crystal & space group & case & functional & remark & result \\
\hline
N vacancy complexed with H near the interface of coherently strained Al0.25Ga0.75N on GaN(0001) & - & 1.6 Å into the Al0.25Ga0.75N from interface 2, the N face, (000-1), of GaN against Al0.25Ga0.75N & HSE & one site in one model & net spin moment (charge state +1) 1 μB; length of the H atom's shortest bond, to Ga (charge state +1) 1.774 Å; intrinsic atomic orbital (IAO) charge of the H atom (charge state +1) -0.18 e; largest Hirshfeld spin of one atom, on Ga (charge state +1) 0.23 μB \\
monoclinic HfO2 & P21/c & interstitial Rh, charge 0, spin 1/2, about C1 symmetry, nucleus: Rh with 5 O at 2.11 to 2.44 Å and 2 Hf at 2.46 to 2.52 Å, part of the defect and with the most spin & DD-PBE0 on HSE06 geometries & transition-metal guests' couplings missed their lab check; this charge is never the stable one; the orbital term is left out, and may be large & isotropic ¹⁰³Rh hyperfine coupling a 107 MHz; axial ¹⁰³Rh hyperfine coupling b (A∥ = a + 2b) 24.5 MHz \\